{"compound": "Ta4Nb5", "space_group": "I4/mmm", "method": "r²SCAN", "electronic density of states near the Fermi level (within about 0.2 eV) [states/eV per atom]": 1.364}
{"compound": "Mg₂PdSn₂", "space_group": "I4₁/amd", "method": "PBEsol", "electronic density of states near the Fermi level (within about 0.2 eV) [states/eV per atom]": 0.248, "shear modulus (VRH average) [GPa]": 29.08, "polycrystalline Young's modulus (Hill) [GPa]": 76.64, "C11 [GPa]": 112.2, "C12 [GPa]": 43.38, "C13 [GPa]": 60.45}
{"compound": "MnRhNiAl(110) surface", "space_group": "F4̄3m", "system": "t_film = 6.2 Å", "method": "PBEsol", "electronic density of states near the Fermi level (within about 0.2 eV) [states/eV per atom]": 0.738, "DOS spin polarization near E_F [%]": -10.85, "highest spin moment of any atom [Bohr magnetons]": 3.739}
{"compound": "Ni2SnSb", "space_group": "Pmmn", "system": "(100) surface, 11.9 Å film", "method": "LDA", "electronic density of states near the Fermi level (within about 0.2 eV) [states/eV per atom]": 0.601}
{"compound": "WCo₈(001) surface", "space_group": "I4/mmm", "system": "t_film = 5.2 Å", "method": "HSEsol", "electronic density of states near the Fermi level (within about 0.2 eV) [states/eV per atom]": 0.349, "DOS spin polarization near E_F [%]": 30.84, "highest spin moment of any atom [Bohr magnetons]": 1.977}
{"compound": "La6SbBi5", "space_group": "C2/m", "system": "(010) surface, 6.9 Å film", "method": "PBEsol", "remark": "doubtful", "electronic density of states near the Fermi level (within about 0.2 eV) [states/eV per atom]": 0.556}
{"compound": "Zr₂MoAu(110) surface", "space_group": "P4/mmm", "system": "t_film = 4.8 Å", "method": "HSE06", "remark": "doubtful", "electronic density of states near the Fermi level (within about 0.2 eV) [states/eV per atom]": 0.587}
{"compound": "NbRh₂Al₃(110) surface", "space_group": "P4/mmm", "system": "t_film = 10.4 Å", "method": "r²SCAN", "electronic density of states near the Fermi level (within about 0.2 eV) [states/eV per atom]": 0.561}
{"compound": "ZrTaRu", "system": "(110)-cut slab, approximately 11 Å thick", "method": "HSE06", "electronic density of states near the Fermi level (within about 0.2 eV) [states/eV per atom]": 0.614}
{"compound": "Ba₃Pd₄Zn₄(100) surface", "space_group": "I4̄3m", "system": "t_film = 7.9 Å", "method": "PBEsol", "electronic density of states near the Fermi level (within about 0.2 eV) [states/eV per atom]": 0.488}
{"compound": "V₃Ru(001) surface", "space_group": "Cmcm", "system": "t_film = 10.4 Å", "method": "LDA (VWN)", "electronic density of states near the Fermi level (within about 0.2 eV) [states/eV per atom]": 0.996}
{"compound": "HfNiGe", "space_group": "P63mc", "system": "(10-10) surface, 3.5 Å film", "method": "PBEsol", "electronic density of states near the Fermi level (within about 0.2 eV) [states/eV per atom]": 1.405}